Calculated properties

monoclinic HfO2 (space group P21/c), interstitial Mg, charge +2, no free-carrier scattering, 1e20 defects/cm³, averaged over directions; PBEsol (partly with r2SCAN force constants) + T-matrix and Boltzmann transport (remark: the same calculation in r2SCAN missed its lab check on dopants that give free carriers; the defect's scattering is probably a little low; the host's anharmonic force constants fit less well than usual); reduction of the lattice thermal conductivity at 300 K 19 %; added thermal resistivity at 300 K 18 m K/kW
4H-SiC (space group P63mc), Re on C's site, 4H polytype, quasi-cubic (k) C site, charge +3, Re relaxed off the site, no free-carrier scattering, 1e20 defects/cm³, averaged over directions; PBEsol (partly with r2SCAN force constants) + T-matrix and Boltzmann transport (remark: the same calculation in r2SCAN missed its lab check on dopants that give free carriers; the defect's scattering is probably a little low; from a small supercell, whose images affect the defect strongly); reduction of the lattice thermal conductivity at 300 K 79 %; added thermal resistivity at 300 K 8.7 m K/kW
zincblende BP (space group F-43m), Al_i, charge state +2, 1 unpaired electron, free-carrier scattering neglected, defect concentration 1 × 10²⁰ cm⁻³; HSE06 (partly with r2SCAN force constants) + T-matrix and Boltzmann transport (remark: the same calculation in r2SCAN missed its lab check on dopants that give free carriers; leaves out scattering by the defect's spin or reorientation; from a small supercell, whose images affect the defect strongly; the force constants are rough); reduction of the lattice thermal conductivity at 300 K 56 %; added thermal resistivity at 300 K 2.4 m K/kW